Simulation summary

Calculations on Li3Al (I4/mmm, #139) with PET-MAD-S 1.6 (machine-learned potential) yield a ΔEf of -0.08 eV per atom. Calculations on Ba3Y2O6 (I4/mmm, #139) with LDA (remark: doubtful: it includes the strain energy of another functional's geometry) yield a ΔEf of -3.32 eV per atom. Experiment gives GeSb2Te4 (phase not stated) a formation enthalpy of -92 kJ/mol. With r²SCAN, we obtain for GeSb2Te4 (I-4m2, #119) (remark: doubtful: it includes the strain energy of another functional's geometry) a ΔEf of 0.01 eV per atom. Calculations on Na4ReN2S (P4/mmm, #123) with MACE-MPA-0 (machine-learned potential) yield a ΔEf of -0.39 eV per atom. With vdW-DF-C09, we obtain for Pt2CuIn (P4/mmm, #123) a ΔEf of -0.31 eV per atom. Calculations on K2SiBrI5 (I4mm) with MACE-MPA-0 (machine-learned potential) yield a ΔEf of -0.97 eV per atom. Calculations on SnSb2P2I2 (R3m) with PBE yield a ΔEf of 0.07 eV per atom. Calculations on ordered Zr0.25Ti0.75Si (Pmc2_1, #26) (Pmc21 order with 40% unlike pairs) with PBEsol yield a ΔEf of -0.87 eV per atom.